First-principles data

| Crystal | Case | Functional | Remark | Result |
|---|---|---|---|---|
| Cmcm FeAl6(001) on C2/m AlNbO4(001) | - | r2SCAN+rVV10 with HSE06 band edges | this method failed a lab check: a barrier's change between two metals on one substrate | n-type barrier height 0.26 eV; p-type barrier height 4.85 eV |
| TiN (001) on a zinc blende-type BP (110) substrate | - | r2SCAN+rVV10 | this method failed its lab check | work of separation W_sep 1.29 J/m2; metal–substrate work of adhesion Wa (not exceeding 2σ_metal) 1.29 J/m2; contact angle 106 ° |
| P42/mnm MoO2(001) on Pnma Mg2SiO4(010) | - | r2SCAN+rVV10 with HSE06 band edges | this method failed a lab check: a barrier's change between two metals on one substrate | n-type barrier height 2.55 eV; p-type barrier height 4.23 eV |
| H-terminated diamond (110) contacted by ScRh | - | r2SCAN with HSE06 band edges | this method failed its lab check | n-type barrier height 4.66 eV; p-type barrier height 0.64 eV |
| Sc (0001) on a fluorite-type CaF2 (110) substrate | - | r2SCAN+rVV10 | - | film–substrate separation 2.37 Å |
| orthorhombic SrGd2O4 (001) covered by sillenite-type Bi12SiO20 (100) | - | r2SCAN+rVV10 | - | work of separation W_sep 1.17 J/m2; minimum interfacial distance 2.25 Å; interfacial dipole shift 0.56 eV |
| orthorhombic SnWO4 (010) on top of cubic GaP (110) | - | r2SCAN+rVV10 with HSE06 band edges | - | Ev(SnWO4) - Ev(GaP) -0.36 eV; Ec(SnWO4) - Ec(GaP) -0.80 eV |
| InxAl1−xP (x = 0.5625)–InxGa1−xAs (x = 0.375) heterointerface, pseudomorphic on GaP0.5Sb0.5(001) | - | HSE06 with spin–orbit coupling | - | Ec(In0.375Ga0.625As) - Ec(In0.5625Al0.4375P) -0.603 eV; Ev(In0.5625Al0.4375P) - Ev(In0.375Ga0.625As) -0.689 eV; theoretical band gap Eg of In0.5625Al0.4375P 2.056 eV; theoretical band gap Eg of In0.375Ga0.625As 0.765 eV |
| cubic Li2S (111) covered by rhombohedral InSe (0001) | - | r2SCAN+rVV10 | - | work of separation W_sep 0.31 J/m2; minimum interfacial distance 2.73 Å; interfacial dipole shift 0.04 eV |
| rhombohedral MgPdF6 (11-20) covered by tetragonal TaP (001) | - | r2SCAN+rVV10 | - | minimum interfacial distance 1.89 Å; interfacial dipole shift -3.23 eV |
| rhombohedral BaTiO3 (11-20) on top of orthorhombic Sb2Se3 (100) | - | r2SCAN+rVV10 with HSE06 band edges | - | Ev(BaTiO3) - Ev(Sb2Se3) -1.57 eV; Ec(BaTiO3) - Ec(Sb2Se3) 0.75 eV |
| orthorhombic Sb2Se3 (100) covered by cubic Co2MnSi (110) | - | r2SCAN+rVV10 | - | minimum interfacial distance 2.35 Å; interfacial dipole shift 0.27 eV |
| tetragonal CdSnP2 (100) on top of cubic CuI (100), fit 2 | - | r2SCAN+rVV10 with HSE06 band edges | not checked against measurements | Ev(CdSnP2) - Ev(CuI) 0.30 eV; Ec(CdSnP2) - Ec(CuI) -1.06 eV |
| W3Al on amorphous HfO2 | - | r²SCAN | a learned potential made the glass | metal work function after separation from the dielectric 4.222 eV; work per unit area to separate the interface without relaxation 2.461 J/m2 |
| Pm-3m CoAl(100) on Fm-3m MgO(100) | - | r2SCAN+rVV10 with HSE06 band edges | this method failed a lab check: a barrier's change between two metals on one substrate | n-type barrier height 2.29 eV; p-type barrier height 4.40 eV |
| substitutional Ga on the In site at the TiN(001)/InP(001) interface | 1.43×10¹⁴ per cm² | r²SCAN | an idealized interface; this method failed its lab check on Si and Ge | bulk-to-interface segregation energy ΔE_seg (InP bulk reference) -0.20 eV |